Simulation summary

PBEsol predicts that Ti5WGe2Si2 (100) (Cmmm) (slab thickness = 5.3 Å) has a work function φ of 3.91 eV.

PBEsol gives ScNiCu (I4mm) a V/N of 14.0 A^3/atom.

BEEF-vdW predicts that a neutral Ni-on-Se antisite in NbNi2Te2Se (P-1) (36-atom cell, from the pure elements) (remark: doubtful: it includes the strain energy of another functional's geometry) has an E_f of 2.57 eV.

mTASK predicts that Hg2MgBe2Se3Te2 (Cm) has a hole effective mass m_h* harmonically averaged over directions of 0.488 m₀ and a median energy of optical excitations of 6.234 eV.

SG4 gives NbNiAs (001) (Pnma) (slab thickness = 3.6 Å) (remark: doubtful: it includes the strain energy of another functional's geometry) a γ_surf of 2.01 J m-2.

HSE06 gives FrTl2Cl3 (100) (I4/mmm) (slab thickness = 7.0 Å) an avg. NN distance r_NN of 3.218 Å, a vertical distance between the film's topmost and bottommost nuclei of 4.874 Å and a shortest interatomic distance of 3.103 Å.

MACE-MPA-0 (machine-learned potential) gives In substituting for Si in reidite (ZrSiO4) (I41/a) (1 in 10) a substitutional energy of 5.64 eV.

r2SCAN gives a neutral vacancy on the Ga sublattice in ordered In0.5Ga0.5S (I4/mcm) (32-atom supercell) a density of states N(E) averaged over approximately E_F ± 0.4 eV of 0.317 states/eV per atom.

r2SCAN predicts that La10N2O4Se7S (Cm) (remark: doubtful) has a m_e* of 1.43 m₀.

Stillinger-Weber (force field) predicts that Hg2Zn2SeTe3 (P1) has a V/N of 29.5 A^3/atom.

MS-B86bl gives As substituting for Sb (site 1 of 3) in Sr2Ni3AuSb4 (C222) (1 in 12) (remark: doubtful: it includes the strain energy of another functional's geometry) a substitutional energy of -0.12 eV.

HSE06 gives a neutral vacancy on the Ag sublattice (10-fold site) in Au8Ag3Ga2 (Cmmm) (pure-element reservoirs, 26-atom supercell) (remark: doubtful: it includes the strain energy of another functional's geometry) an E_f of 0.68 eV.